r2SCAN+rVV10 predicts that K3Np3HfS8 (R-3m) has a m(Np) of 3.62 μB and a m(Hf) of 0.05 μB.
r2SCAN gives RuNiMnSi (F-43m, #216) a m(Mn) of 3.60 μB, a m(Ni) of 0.81 μB and a m(Ru) of 0.47 μB.
r2SCAN predicts that RhRuFeSi (F-43m, #216) has a m(Fe) of 3.31 μB, a m(Ru) of 0.74 μB and a m(Rh) of 0.55 μB.
r2SCAN+U predicts that MnRhPuO6 (C2/c) has a m(Mn) of 3.41 μB, a m(Rh) of -0.11 μB and a m(Pu) of 2.34 μB.